First-principles data

diamond(111), with one H on each top C atom, after replacing 13.7 H per nm² by F, removal of one surface atom as CF4(g), simulation cell with a 0.88 nm² cross-section parallel to the surface / HSE06//r2SCAN+rVV10 (remark: not checked against measurements; an upper bound) / removal energy (at the easiest site found, with any ligands taken from the surface): 7.42 eV
the gas-phase dissociative electron attachment e⁻ + S(OiPr)2 → S(OiPr)⁻ + OiPr / r2SCAN-D4//ωB97X-D3(BJ) (remark: not checked against measurements) / thermochemical threshold energy at 0 K: 1.03 eV
a-InGaZnO4, O atom (neighbours Zn at 1.89 Å (which has 4 O), Zn at 1.94 Å (3 O), In at 2.05 Å (4 O), Zn at 2.33 Å (5 O); 3.89 Å from the defect) at an O vacancy with one H 2.7 Å away (charge -1; as H on metal; the missing O was bonded to 1 In and 3 Zn; the metals nearest to the vacant site are In at 1.4 Å, Zn at 2.2 Å, Zn at 2.4 Å, Zn at 3.0 Å and In at 3.2 Å) / DFT (r2SCAN) (remark: such values missed their lab check; a learned potential made the glass; metals trap two of the electrons, and in HSE06 such forms are almost never as stable as charge +1; includes a lasting rearrangement of the glass) / quadrupole coupling C_Q of ¹⁷O: 4.05 MHz / field-gradient asymmetry η: 0.82
single Ca atom on free-standing graphene with a divacancy co-doped by N and O alternating over its 4 rim sites / HSE06+rVV10 on r2SCAN+rVV10 geometries (remark: not checked against measurements; leaving the opening costs more) / barrier to pass through the sheet from where it lands: 1.64 eV
loss of one H atom from adsorbed CH3CH(CH3)OH to the Ir(111) surface, leaving CH3CH(CH2)OH* and H*, at a PF3 precoverage of 2.9 per nm², 1.03 nm² of surface per periodic cell / optB88-vdW//rev-vdW-DF2 (remark: the same calculation in rev-vdW-DF2 missed its lab check on clean surfaces' barriers; any barrier to entering the layer is left out) / energy of the transition state relative to the gas-phase reactant: -0.25 eV
intermetallic Al3Ir (P6_3/mmc), freestanding 0.21-nm-thick (11-20)-oriented thin film, 1 atom thick, at 300 K, current in the [0001] direction / RPBE on rescaled r2SCAN geometries (remark: not checked against measurements; partly reconstructed from the ideal cut) / ballistic conductance per width (Fermi level shifted by -0.2 eV): 2.10 G₀/nm / ballistic conductance per width (Fermi level shifted by -0.1 eV): 2.88 G₀/nm / ballistic conductance per width (Fermi level shifted by +0.1 eV): 1.91 G₀/nm / ballistic conductance per width (Fermi level shifted by +0.2 eV): 1.98 G₀/nm
a Si dangling bond (backed by two Si and one O) with added SH near the interface of SiO2 on Si0.75Ge0.25(001) strained to Si, 0.8 Å into the Si0.75Ge0.25 from interface 2 / hybrid DFT (HSE06) (remark: one site in one model; the site was built around H, so may be tight; a lower structure may be missing; not checked against measurements) / binding energy (positive if bound) relative to a free SH radical (charge 0 before and after): 1.40 eV / binding energy (positive if bound) relative to a free SH radical (Fermi level at the VBM of Si0.75Ge0.25): 1.08 eV / binding energy (positive if bound) relative to a free SH radical (Fermi level at mid-gap of Si0.75Ge0.25): 1.40 eV / binding energy (positive if bound) relative to a free SH radical (Fermi level at the CBM of Si0.75Ge0.25): 1.40 eV
Si4O5N2 on (001) silicon, Si dangling bond (backed by three Si, a centre of the Pb family) with added SH near the interface, 0.9 Å from interface 1 on the Si side / TASK (remark: one site in one model; shallow levels aren't counted; a lower structure may be missing) / stable charge across the gap of Si: 0.00 e
anatase TiO2 (I4_1/amd), Mn(Ti) defect, N↑ − N↓ equivalent to 3 μB at q = 0 and 4 μB at q = -1 / HISS (remark: the host also self-traps holes; such values missed their lab check) / vertical emission energy if radiative (hole capture at charge -1): 1.24 eV / vertical photoionization energy (hole release from charge 0): 3.77 eV
the gas-phase reaction Mg(OtBu)2 + NH3 → Mg(NH2)(OtBu) + tBuOH / PBE0-D3(BJ) (remark: not checked against measurements) / reaction entropy at 298 K and 1 bar: 46 J/(mol K)
the gas-phase protolysis Rh(cod)Cp + PH3 → Rh(PH2)(cod) + CpH, cod: 1,5-cyclooctadiene / transition-state theory with Eckart tunneling on r2SCAN-D4//ωB97X-D3(BJ) (remark: the same calculation in ωB97M-V missed its lab check on rates) / log10 of the rate constant in cm³ molecule⁻¹ s⁻¹ (100 °C, high-pressure limit): -27.3 / log10 of the rate constant in cm³ molecule⁻¹ s⁻¹ (200 °C, high-pressure limit): -23.8 / log10 of the rate constant in cm³ molecule⁻¹ s⁻¹ (300 °C, high-pressure limit): -22.0 / log10 of the rate constant in cm³ molecule⁻¹ s⁻¹ (400 °C, high-pressure limit): -20.7
Ru(C2H5)Cl(CO)3* dissociation into RuCl(CO)3* and C2H5* on the Al/Ru-terminated RuAl(110) surface / RPBE//rev-vdW-DF2 (remark: this method puts whole depositions too far uphill; a ligand is bound by another atom than usual) / reaction energy (each species adsorbed separately): 0.02 eV